Calculated properties

- KMgSbCl6 (P312, trigonal): DFT (PBEsol) (remark: doubtful) harmonic mean of the directional hole effective masses 8.273 m0
- CaIrO3-type MgGeO3, Fe(Ge), 8.33% Fe doping: DFT (PBEsol) cell length a 2.820 Å, b 9.346 Å, unit-cell edge length c 6.938 Å, average nearest-neighbor distance at the 6-coordinate dopant site 1.889 Å, atomic volume change ΔΩ/Ω0 -0.380 %
- Y6Bi2Sb3Te (C2/m, monoclinic), Sb(i)^0, calculated in a cell of 36 atoms: r²SCAN+D3(BJ)-ATM mean density of states in a window of roughly ±0.4 eV centred on EF 0.233 states/eV per atom
- HfWSi2C4 (P3m1, trigonal), Ga(Si) (site 1 of 2), 1/8 substitution: r2SCAN meta-GGA substitution energy 1.30 eV
- ordered TiCl1.5Br1.5 (P-62m, hexagonal), Cl(i)^0, supercell size: 24 atoms, reference: pure elements: optB88-vdW E_form -0.04 eV
- TiCoPtAl (I-4m2): DFT (PBEsol) incompressibility 206 GPa
- Ba2In3GaO8 (R-3m, rhombohedral): r2SCAN meta-GGA (remark: doubtful: the cell and its end members may not have kept one structure) ΔE_mix vs. Fd-3m BaIn2O4 and Fd-3m BaGa2O4 0.904 meV per atom
- (110) ordered InP0.5As0.5 surface (Pmn21, orthorhombic), slab thickness = 8.2 Å: HSE06 hybrid DFT electron affinity (EA) 3.87 eV
- (010) Ag2CdSiSeTe3 surface (Cm, monoclinic), slab thickness = 13.1 Å: r2SCAN meta-GGA E_vac − E_VBM 5.46 eV
- (100) HgZn2Te3 surface (I-4m2, tetragonal), slab thickness = 8.8 Å: HSE12 E_vac − E_VBM 5.68 eV
- ZnIn2TiO6 (R3, rhombohedral), V(O)^0 (3-fold site), calculated in a cell of 40 atoms: HSE06 hybrid DFT greatest distance moved by any host atom 0.476 Å
- MgCoCrS4 (Imma, orthorhombic), vanadium at the chromium position, 1/4 substitution: HSE06 hybrid DFT (remark: doubtful: it includes the strain energy of another functional's geometry) substitution energy -0.73 eV
- Zn2Ge2P3Sb (C2): DFT (PBEsol) volume per atom 21.5 Å3/atom
- Sr3TaAl2O9 (P-3m1): r2SCAN meta-GGA cell length a 5.456 Å, unit-cell edge length c 6.719 Å
- KNaMg2Bi2 (P4mm, tetragonal), V(Mg)^0, calculated in a cell of 24 atoms: AM05 theoretical E_gap (HOMO-LUMO) 0.000 eV
- MgSc4In3 (Pmma, orthorhombic), In(Sc)^0 (site 2 of 2), calculated in a cell of 32 atoms: r2SCAN meta-GGA avg. 1NN radial relaxation around the defect (+ outward, − inward) -0.012 Å, greatest distance moved by any host atom 0.246 Å
- ordered Sn0.0625Si0.4375Ge0.5 (C2, monoclinic): DFT (PBEsol) theoretical widest band gap in the vicinity of the Fermi level 0.363 eV, theoretical E_gap (HOMO-LUMO) 0.363 eV
- TlCdAsBr6 (P312), neutral Br interstitial, 27-atom cell, from the pure elements: DFT (PBEsol) E_form 0.86 eV
- Sc2Pd2Ga (Immm, orthorhombic): HSE06 hybrid DFT (remark: doubtful: it includes the strain energy of another functional's geometry) formation energy per atom -0.97 eV atom⁻¹
- CrPt3 (P63/mmc), (0001) surface, 4.5 Å film: DFT (PBEsol) mean density of states in a window of roughly ±0.2 eV centred on EF 1.643 states/eV per atom, spin polarization around the Fermi energy 35.61 %, largest atomic spin magnetic moment 2.796 Bohr magnetons
- Li2MnTeO6 (C2, monoclinic), V(Li)^0 (6-fold site), calculated in a cell of 30 atoms: r²SCAN+rVV10 theoretical widest band gap in the vicinity of the Fermi level 1.974 eV, theoretical E_gap (HOMO-LUMO) 0.000 eV
- (110) Zr2PdGa surface (P4/mmm, tetragonal), slab thickness = 10.7 Å: v2-sregTM mean density of states in a window of roughly ±0.2 eV centred on EF 0.828 states/eV per atom
- V2Se (P4/nmm, tetragonal), nanosheet, 3-layer: LDA+SOC theoretical bandgap energy 0.00 eV
- WRh, (110) film, about 8 Å thick ({100} on the underlying cubic axes): r2SCAN meta-GGA WF 4.65 eV
- Sr2Cu3Al6 (P-62m, hexagonal): PET-MAD-S 1.6 (machine-learned potential) (remark: without LO-TO splitting) highest Γ-point phonon frequency 355 cm⁻¹
- NaLiNb2Se4 (P-3m1), (10-10) surface, 15.1 Å film: HSE06 hybrid DFT WF 4.54 eV
- PbTi3O7 (P21/m, monoclinic): MACE-MPA-0+D3(BJ) (machine-learned potential) volume per atom 12.3 Å3/atom
- TiNbAl6 (P4/mmm, tetragonal): DFT (PBEsol) volume per atom 15.5 Å3/atom
- Ge2Si13C (Cm, monoclinic), As(Si) (site 13 of 13), 1/39 substitution: HSE06 hybrid DFT (remark: doubtful: it includes the strain energy of another functional's geometry) substitution energy 0.19 eV
- CaCu12 (C2/m): r²SCAN+D4 mean density of states in a window of roughly ±0.4 eV centred on EF 0.299 states/eV per atom
- CsZn4As3 (P4/mmm, tetragonal), V(As)^0 (4-fold site), calculated in a cell of 32 atoms: HSE06 hybrid DFT theoretical widest band gap in the vicinity of the Fermi level 0.667 eV, theoretical E_gap (HOMO-LUMO) 0.000 eV
- (100) Pb2SnS3 surface (Immm, orthorhombic), slab thickness = 4.1 Å: DFT (PBEsol) surface energy σ 0.23 J/m²